First-principles data

| formula | method | B-As distance to the leaving ligand in the reactant [Å] | total Wiberg-Mayer bond order to the leaving ligand | relaxed force constant of the bond that breaks [N/m] | Bader charge on the leaving ligand in the reactant [e] | electronic dissociation energy to unrelaxed fragments [kJ/mol] |
|---|---|---|---|---|---|---|
| the gas-phase reaction BH3(AsH3) → BH3 + AsH3 | PBE0-D3(BJ) | 2.051 | 0.90 | 123 | 0.16 | 138 |